| Crystal | Case | Method | Remark | Result |
|---|---|---|---|---|
| polar o-phase (Pca21) Hf0.5Zr0.5O2 (011) film with 8 layers of metal ions and vacuum on both sides | polar axis c, Hf and Zr in alternate planes, with 1 × (3 O replaced by 2 N) on each face per 37 Å² cell | r2SCAN+rVV10 | not checked against measurements | average M–O_2c bond length on the positive polar face 2.02 Å; mean net Bader charge of O coordinated to 2 metal atoms at the positive polar face -1.32 e; average M–O_3c bond length on the positive polar face 2.12 Å; mean net Bader charge of O coordinated to 3 metal atoms at the positive polar face -1.32 e |
| polar o-phase (Pca21) ZrO2 (101) film with 4 layers of metal ions and vacuum on both sides | polar axis c, 1×2 cell, with 1 × (O²⁻ added on the positive face and O²⁻ taken off on the negative face) per 74 Å² cell | r2SCAN+rVV10 | not checked against measurements; it may have no barrier to the lower form; only metastable | average M–O_2c bond length on the positive polar face 2.02 Å; mean net Bader charge of O coordinated to 2 metal atoms at the positive polar face -1.25 e; average M–O_3c bond length on the positive polar face 2.17 Å; mean net Bader charge of O coordinated to 3 metal atoms at the positive polar face -1.33 e |
| a free-standing (001) film of 5 cation layers cut from rutile (P42/mnm) TiO2 | bare | r2SCAN+rVV10 | not checked against measurements | mean bond distance from surface O to its 2 nearest-neighbor cations 1.89 Å; ⟨q_Bader⟩ of surface O_2c -1.14 e |
| a free-standing (101) film of 8 cation layers cut from polar orthorhombic (Pca21) HfO2 | polar axis c, with 1 × (O replaced by N on the positive face and H⁺ added on the negative face) per 36 Å² cell | r2SCAN+rVV10 | not checked against measurements | average M–O_2c bond length on the positive polar face 2.01 Å; mean net Bader charge of O coordinated to 2 metal atoms at the positive polar face -1.29 e; average M–O_3c bond length on the positive polar face 2.12 Å; mean net Bader charge of O coordinated to 3 metal atoms at the positive polar face -1.33 e |
| 5-cation-layer free-standing (100) slab of C2/m θ-Al2O3 | indexed on a 11.8 × 2.9 × 5.6 Å cell, bare | r2SCAN+rVV10 | not checked against measurements | mean bond length of oxygen with 2 cation neighbours on the face of higher vacuum level E_vac 1.67 Å; Bader charge averaged over O atoms bound to 2 cations on the face of higher vacuum level -1.62 e; mean bond length of oxygen with 3 cation neighbours on the face of higher vacuum level E_vac 1.86 Å; Bader charge averaged over O atoms bound to 3 cations on the face of higher vacuum level -1.67 e; mean bond length of oxygen with 4 cation neighbours on the face of higher vacuum level E_vac 1.93 Å; Bader charge averaged over O atoms bound to 4 cations on the face of higher vacuum level -1.69 e |